At the scalar-relativistic LDA level, the isolated neutral Li–V diatomic system (lowest-energy state found, with respect to the isolated atoms) (remark: not checked against measurements) shows an interaction energy (0.7 Å apart) of 66.83 eV, an interaction energy (0.8 Å apart) of 41.28 eV, an interaction energy (0.9 Å apart) of 25.28 eV, an interaction energy (1 Å apart) of 15.53 eV, an interaction energy (1.1 Å apart) of 9.778 eV and an interaction energy (1.2 Å apart) of 6.463 eV.
At the transition-state theory on r2SCAN+rVV10 level, the reaction [C6H5N]H* + Ru(EtCp)2 → [C6H5N]Ru(EtCp)* + EtCpH (Ru(EtCp)2 = bis(ethylcyclopentadienyl)ruthenium) at a full inhibitor layer of aniline (bound by aniline → C6H6N* + ½ H2; 2.0 per nm²) on bare Co(0001) (1.47 nm² cell, gas at 10 Pa) (remark: not checked against measurements; with estimated vibrations) shows a log10 of the net rate per site in s⁻¹, ignoring competing reactions (150 °C) of -21.3, a log10 of the net rate per site in s⁻¹, ignoring competing reactions (250 °C) of -17.5 and a log10 of the net rate per site in s⁻¹, ignoring competing reactions (350 °C) of -14.8.
According to HSE, Pt incorporated on the Ga sublattice (PtGa) in ZnGaInO₄ in P2/m (Ga and Zn ordered in rows, charge +2, spin 1/2, about C1 symmetry, nucleus: In with 6 O at 2.13 to 2.25 Å, 3.68 Å from the atom with the most spin) (remark: the isotropic part lacks core polarization) has an isotropic ¹¹⁵In hyperfine coupling a of -3.99 MHz and an axial ¹¹⁵In hyperfine coupling b (A∥ = a + 2b) of 0.29 MHz.
According to r2SCAN+rVV10, a surface Si atom (bonded to 3 Si, and to N of the adsorbate; 0.3 Å below the adsorbate-free surface's top heavy atom; one of 2 alike) beside intact adsorbed Ta(NMe2)5 on clean (100) surface of silicon with p(2×2) ordering of buckled dimers (coverage 0.85 × 10¹⁴ cm⁻²) (remark: partly dissociated, with a bond stretched by over 18%; at best metastable, as a reacted form is lower) has a shortest bond length Si-Si of 2.35 Å, a longest bond length Si-Si of 2.40 Å and a bond length Si-N (to the adsorbate) of 1.89 Å.
At the HSE level, a Si dangling bond (three C back-bonds) near the nitrided SiO₂/4H-SiC(0001) and (000-1) interfaces (0.7 Å into the 4H-SiC from interface 1, the Si face, (0001), of 4H-SiC against nitrided SiO2) (remark: one site in one model; this method failed its lab check) shows a vertical level above valence band of 4H-SiC (charge 0 to -1) of 3.44 eV, a relaxation energy after the vertical transition (charge 0 to -1) of 0.61 eV, a vertical level above valence band of 4H-SiC (charge -1 to 0) of 2.01 eV, a relaxation energy after the vertical transition (charge -1 to 0) of 0.82 eV and a mass-weighted displacement ΔQ between the charge states (0/-1) of 1.7 amu^½ Å.
According to optB88-vdW//rev-vdW-DF2, the reaction Rh(acac)3* → Rh(CH3C(O)CHC(CH2)O)(acac)2* + H* on Si-terminated MnP-type RhSi(011) (axes b < a < c) (acac: acetylacetonate) (remark: the same calculation in rev-vdW-DF2 missed its lab check; the barrier may be too low, as DFT didn't follow the whole path) has an activation barrier from the adsorbed reactant of 0.86 eV and an energy of the transition state relative to the gas-phase reactant of -0.99 eV.
At the ωB97M-V/SMD//B3LYP-D4 level, the cleavage of the SiH(OH)-Si backbond by HF₂⁻ in water on an edge of the H-capped Si10 cage model of Si(100) (3 added explicit waters, c(etchant) = 1 mol/L, along the associative path) (remark: this method missed its lab check; the vibrations don't confirm a saddle) shows a Gibbs energy of the second transition state relative to the separated reactants (Si-Si breaks, 25 °C) of 51.3 kJ/mol.
According to CCSD(T)//ωB97X-D3(BJ), dissociative ionization of gas-phase MoCl₄(NH₂) by electron impact to give MoCl₃(NH₂)⁺ + Cl + 2e⁻ (remark: not checked against measurements; some of this molecule's thresholds have a large triples correction) has a thermochemical threshold energy at 0 K of 10.48 eV.
At the DFT-LDA level, GaN, layered hexagonal, buckling suppressed by constraint, Sc dopant on 33.3% of cation sites (wz (0001) in-plane lattice, ε_∥ = +3%, 1 SQS, Ga₃₂Sc₁₆N₄₈) (remark: not checked against measurements) shows a lattice constant a of 3.368 Å and a lattice constant c of 4.575 Å.
At the r²SCAN level, a Zn atom (bonded to 4 O; 3.19 Å from the defect) at interstitial H (charge -1; as a hydroxyl; nearest metals Zn at 2.2 Å, Ga at 2.5 Å, Ga at 2.7 Å, In at 2.8 Å and Ga at 3.0 Å) in a-In–Ga–Zn–O with cation ratio In:Ga:Zn = 1:3:2 (remark: not checked against measurements; a learned potential made the glass; it may ionize in a larger cell; metals trap two of the electrons, and in HSE06 such forms are almost never as stable as charge +1; includes a lasting rearrangement of the glass; without the cell's charged background, about 0.2 eV higher per unit of positive charge; with the core hole its sign may differ) shows an initial-state Zn 1s binding-energy shift (relative to its element's mean in the defect-free film) of -0.12 eV and an initial-state Zn 1s binding-energy shift (relative to the same atom without the defect) of 0.07 eV.
According to CCSD(T)//ωB97X-D3(BJ), the gas-phase dissociative ionization e⁻ + PbOF → PbO⁺ + F + 2 e⁻ (remark: not checked against measurements) has a thermochemical threshold energy at 0 K of 11.94 eV.
According to B3LYP-D4/C-PCM, the first transition state in the aqueous cleavage of the B-O bond of B(OH)F-OSi(OH)3 (a cluster model of borosilicate glass) by OH⁻ (3 further explicit waters, etchant at 1 mol/L, associative path; at this point: B-O forms and H transfer) has a B-O distance (bond to the leaving group) of 1.385 Å, a magnitude of the imaginary frequency of 235 cm-1, a B-O distance (forming bond) of 2.037 Å and an angle between the forming bond and the bond to the leaving group of 98 degrees.
At the harmonic transition-state theory on RPBE//rev-vdW-DF2 level, the reaction Al(N(CH3)2)Cl* → Al(N(CH3)2)* + Cl* on Al-terminated Al3Ti(110) shows a log10 of the forward rate constant in s⁻¹ (200 °C) of 3.6, a log10 of the forward rate constant in s⁻¹ (300 °C) of 5.2, a log10 of the forward rate constant in s⁻¹ (400 °C) of 6.3 and a log10 of the backward rate constant in s⁻¹ (300 °C, per site at unit coverages) of 12.9.
According to DD-RSH-CAM, Na on Ga's site in alpha-Ga2O3 in R-3c has a zero phonon line (electron capture at charge -1) of 3.60 eV, a relaxation energy (electron capture at charge -1) of 1.40 eV, a mean phonon energy (electron capture at charge -1) of 61 meV, a lower bound on the Huang Rhys factor (electron capture at charge -1) of 22.9, a classical barrier to nonradiative capture (electron capture at charge -1) of 0.86 eV and an emission peak if radiative (electron capture at charge -1) of 2.20 eV.
According to rev-vdW-DF2, MoF₄ on O/Mo(110) at an O precoverage of 8.0 atoms/nm² (surface cell area 1.12 nm²) (remark: the layer rearranges into a higher form than its reference, and a lower one may exist) has a shortest bond from adsorbate Mo to surface Mo of 2.58 Å, a shortest bond from adsorbate F to surface Mo of 2.17 Å and a longest Mo-F bond length within the adsorbate of 2.01 Å.
At the HSE06 on r2SCAN geometries level, an O atom (bonded to 4 Zn at 1.90 to 2.08 Å) in amorphous Ga-Zn oxide (Ga:Zn = 1:1) (defect-free, quenched sample 1) (remark: such values missed their lab check; a learned potential made the glass) shows a quadrupole coupling C_Q of ¹⁷O of 1.72 MHz.
According to HSE06 on r2SCAN geometries, an O atom (bonded to 4 In; 3.12 Å from the defect) at an O vacancy holding two H (charge +2; as one H on metal and a hydroxyl; the missing O was bonded to 4 In; nearest metals In at 2.1 Å, In at 2.2 Å, In at 2.3 Å, In at 2.3 Å and In at 3.4 Å) in a-In–Ga–Zn–O with cation ratio In:Ga:Zn = 10:1:1 (remark: such values missed their lab check; a learned potential made the glass) has a quadrupole coupling C_Q of ¹⁷O of -1.98 MHz.
At the r²SCAN level, the recoil ejection of N from the surface of bare AlN(10-10) (kick 25° from the outward normal at a random open azimuth to the N atom, which has 3 N-Al bonds to the surface and is outermost, 0.93 nm² cell at 0 K) shows a mean length of its N-Al bonds to the surface (before the kick) of 1.80 Å, a Bader charge of the kicked N (before the kick) of -2.31 e and a mean Bader charge of the Al bonded to it (before the kick) of 2.37 e.
At the a mean-field microkinetic model on optB88-vdW//rev-vdW-DF2 (worse than guessing on published processes) level, IrSi-on-IrSi(011) thermal ALD (Si termination, b < a < c, Ir(acac)(CO)₂ precursor, then SiH₂I₂ co-reactant) (doses: 10 Pa for 2 s then 100 Pa for 10 s, with 5 s purges, acac: acetylacetonate) (remark: this model missed its lab check; growth from the precursor alone may be false; the precursor already loosens a ligand as it lands; the model has no sink for the precursor's carbon, so any that stays limits growth; some by-products' volatility is assumed; saturation is unsure, as dense layers rebuild the surface; self-limited growth, off the film's composition) shows a net Ir growth per cycle (300 °C) of 6.0 atoms/nm² and a net Si growth per cycle (300 °C) of 10 atoms/nm².
At the DD-PBE0 on HSE06 geometries level, the vacancy–Zr complex (VSi–ZrSi) in quartz (SiO₂) in P3₂21 (charge -1, spin 1/2, about C1 symmetry, nucleus: Si with 4 O at 1.59 to 1.71 Å, 2.43 Å from the atom with the most spin) shows a net spin on the atom (in its Voronoi cell) of 0.003 electrons.
At the ωB97M-V/C-PCM//B3LYP-D4 level, the reaction SiF(SiH₃)₃ + H₂O → HF + Si(OH)(SiH₃)₃ in aqueous solution (1 mol dm⁻³ in pure water, undissociated forms, no explicit solvent) (remark: checked against only a few measurements) shows a Gibbs energy of reaction at 25 °C of 28.6 kJ/mol.
At the r2SCAN with half a core hole level, an O atom (neighbours Zn at 1.91 Å (which has 5 O), Zn at 1.99 Å (4 O), Zn at 2.05 Å (4 O), In at 2.11 Å (5 O)) in amorphous In-Zn oxide (In:Zn = 1:3) (defect-free, quenched sample 4, 1 eV broadening, energy scale calibrated to ZnO's measured peak) (remark: not checked against measurements; a learned potential made the glass) shows a peak cross-section of the O K-edge absorption (1st of 3 peaks) of 0.75 Mb, a peak cross-section of the O K-edge absorption (2nd of 3 peaks) of 1.24 Mb and a peak cross-section of the O K-edge absorption (3rd of 3 peaks) of 0.78 Mb.
At the CCSD(T)//ωB97X-D3(BJ) level, Cl atom loss from gaseous PO₂Cl to form PO₂ (remark: not checked against measurements) shows a bond dissociation energy at 0 K of 3.43 eV.
At the r2SCAN+rVV10 level, tetragonal (P42/nmc) Hf0.25Zr0.75O2 with Sr on 3.12% of the cation sites and compensating vacancies on 1.56% of the O sites (stress-free, one quasi-random Zr24Hf7SrO63 cell) (remark: the tetragonal cell is distorted, and is tetragonal only on average) shows a mean Bader charge of Sr of 1.60 e, a mean Bader charge of Zr of 2.70 e, a mean Bader charge of Hf of 2.73 e and a mean Bader charge of O of -1.36 e.
At the optB86b-vdW level, a parallel bilayer of WSe2 in AbA BcB stacking (under a vertical pressure of 8 GPa, sites lettered from the bottom, anions in capitals) (remark: not checked against measurements; sensitive to the choice of valence shells) shows an interlayer spacing between the facing atomic planes of 2.677 Å.
According to B2GP-PLYP-D3(BJ)//ωB97X-D3(BJ), gaseous InMe2(dmp) (name: (3-dimethylaminopropyl)dimethylindium (DADI)) (remark: not checked against measurements; the ion is at best metastable) has an anion vertical detachment energy (the anion is rearranged) of 1.03 eV.
At the transition-state theory on optB88-vdW//r2SCAN+rVV10 (no better than guessing on published processes) level, the initial uptake of MoO2Cl2 after the inhibitor (dimethylamino)trimethylsilane (100 Pa; a full layer wherever it stays) on bare TiC(100) versus amorphous HfO2 with 6.7 OH per nm² (precursor at 10 Pa) (remark: r2SCAN+rVV10 missed its lab check on sticking probabilities; first steps on ideal surfaces, not a film's selectivity; one patch of a glass that a learned potential made; this approach missed its lab check on selectivity) shows a log10 of the uptake rate on TiC(100) over that on HfO2 (250 °C) of 2.3.
At the LAK on r2SCAN geometries level, an O atom (bonded to 1 In and 2 Ga at 1.86 to 2.15 Å) in a-In–Ga–Zn–O with cation ratio In:Ga:Zn = 2:3:1 (pristine, quenched model 2) (remark: such values missed their lab check; a learned potential made the glass) shows a quadrupole coupling C_Q of ¹⁷O of 4.72 MHz.
According to r2SCAN+rVV10, a surface Ru atom (bonded to 2 H and 9 Ru; 1.2 Å below the adsorbate-free surface's top heavy atom) beside intact adsorbed H2 on (2×2)-O/Ru(0001) (0.25 ML, hcp hollow) (coverage 0.99 × 10¹⁴ cm⁻²) (remark: partly dissociated, with a bond stretched by over 18%) has a bond length Ru-H of 1.75 Å, a shortest bond length Ru-Ru of 2.60 Å and a longest bond length Ru-Ru of 2.72 Å.
At the r²SCAN level, Mg_Ru at the Σ3 (112)[11̄0] STGB in CsCl-type RuAl (on a Ru site at a distance of 1.3 Å from the grain boundary plane, 1 solute atom per 0.87 nm² of boundary) (remark: not checked against measurements; the host has moments that may be an artifact) shows a segregation energy from a substitutional site in bulk RuAl (negative if bound) of -0.42 eV.
At the r2SCAN+rVV10 on rev-vdW-DF2 geometries level, an ordered monolayer of the phosphonic acid C8H19O3P (R-PO(OH)2 → RPO3H* + ½ H2, R = octyl) on adsorbate-free Cu(111) surface (remark: not checked against measurements; a small difference, which magnifies errors) shows a reaction energy per added molecule (on going from 3.64 to 4.55 per nm², negative if favourable) of -2.0 eV and a reaction energy per added molecule (on going from 4.55 to 5.21 per nm², negative if favourable) of -2.2 eV.
According to GGA-PBEsol, CsCl-type HgMg has a lattice constant a of 3.437 Å. In the lab, HgMg (Pm-3m) shows a = 3.449 Å (CsCl type).